Co$_{15}$Cu$_3$GaPt$_5$ (P$\bar{3}$m1, No. 164); DFT-r2SCAN; crystal density 12.18 g/cm3; E$_{hull}$ (compound itself excluded from the hull) 53 meV atom⁻¹; cohesive energy per atom 4.84 eV per atom; electronic DOS g(E$_F$) 0.53 per eV per atom
F$_2$LaMgN (P4/mmm, No. 123); DFT-r2SCAN; crystal density 5.57 g/cm3; E$_{hull}$ (compound itself excluded from the hull) 177 meV atom⁻¹; cohesive energy per atom 5.24 eV per atom
Cu$_3$S$_2$ (R$\bar{3}$m, No. 166); DFT-PBEsol; crystal density 4.60 g/cm3; E$_{hull}$ (compound itself excluded from the hull) 63 meV atom⁻¹; electronic DOS g(E$_F$) 0.32 per eV per atom
Al4Mo5ReN12 (Amm2); DFT-r2SCAN; crystal density 7.35 g/cm3; E$_{hull}$ (compound itself excluded from the hull) 36 meV atom⁻¹; cohesive energy per atom 5.77 eV per atom; electronic DOS g(E$_F$) 0.20 per eV per atom